[DFT (PBEsol)] face-centered cubic copper (remark: doubtful): VRH shear modulus G = 61.89 GPa, Hill-averaged Young's modulus = 166.1 GPa, single-crystal elastic constant C11 = 217.0 GPa, single-crystal elastic constant C12 = 153.9 GPa, single-crystal elastic constant C44 = 96.86 GPa, VRH Poisson's ratio = 0.342 [measured: shear modulus = 44 GPa (fcc), Young's modulus = 129.8 GPa (isotropic), C11 = 166.1 GPa (fcc, single crystal, 298 K, adiabatic), C12 = 121.4 GPa (cubic, single crystal, 298 K), C44 = 75.6 GPa (fcc, single crystal, 298 K), Poisson's ratio = 0.33 (fcc, approximate)]
[MACE-MPA-0+D3(BJ) (machine-learned potential)] SnSiO4 in F-43m: VRH shear modulus G = 24.69 GPa, Hill-averaged Young's modulus = 68.58 GPa, single-crystal elastic constant C11 = 118.5 GPa, single-crystal elastic constant C12 = 95.19 GPa, single-crystal elastic constant C44 = 40.62 GPa, VRH Poisson's ratio = 0.389
[MACE-MPA-0 (machine-learned potential)] face-centered cubic gold: VRH shear modulus G = 19.48 GPa, Hill-averaged Young's modulus = 55.76 GPa, single-crystal elastic constant C11 = 151.0 GPa, single-crystal elastic constant C12 = 127.2 GPa, single-crystal elastic constant C44 = 27.17 GPa [measured: shear modulus = 27 GPa (approximate value), Young's modulus = 78 GPa (fcc), C11 = 192.44 GPa (single crystal, 296.5 K), C12 = 157 GPa (fcc, single crystal, 298 K), C44 = 42 GPa (cubic, single crystal, 296.5 K)]
[DFT (PBEsol)] YScInN₃ in Imm2: VRH shear modulus G = 105.7 GPa, Hill-averaged Young's modulus = 265.6 GPa, VRH Poisson's ratio = 0.257, longitudinal acoustic velocity (polycrystalline average) = 7.144 km/s, transverse elastic wave velocity in the polycrystal = 4.087 km/s